Calculated properties

Ge3 Pb1 S4 (space group Pm) (on the lattice of PbGe3Se4) was studied in r²SCAN+rVV10, where its theoretical energy gap equals 1.48 eV.
Within r²SCAN, Mo1 N2 Ti3 (space group Imm2) (-0.75% uniaxial strain along [010]) is found to have an average volume per atom of 12.4 Å^3/atom.
CuYS2 (space group I-42d) was studied in PBE (remark: without LO-TO splitting), where its highest-frequency Γ mode without LO–TO splitting equals 307 cm-1.
Al1 In1 N2 (space group P3m1) (-0.75% biaxial strain in the (0001) plane) was studied in LDA, where its a-axis lattice constant equals 3.259 angstrom, its cell length c equals 5.436 angstrom, its mass density equals 5.641 g/cm3, its average nearest-neighbour interatomic distance equals 1.935 angstrom, its minimum first-shell distance around N equals 1.853 angstrom and its distance from N to its farthest first-shell neighbor equals 2.155 angstrom.
Ge11 Sn5 (space group Pmm2) (-0.75% biaxial strain in the (010) plane) was studied in MACE-MPA-0 (machine-learned potential), where its E(ε) − E(0) equals 0.954 meV/atom and its average in-plane stress (σxx + σyy)/2 (tensile > 0) equals -0.761 GPa.
Within PBE, Bi1 Br2 F2 Na1 (space group P4mm) (+1% biaxial strain in the (001) plane) is found to have an average volume per atom of 20.3 Å^3/atom.
Within HSE06@PBE, a nanosheet of O1 Pb1 (-3% uniaxial strain in its plane, at right angles to a shortest lattice vector) is found to have an electron affinity (EA) of 1.84 eV.
La4 Mg1 O1 P4 (space group P-43m) was studied in PBEsol, where its theoretical energy gap equals 0.15 eV.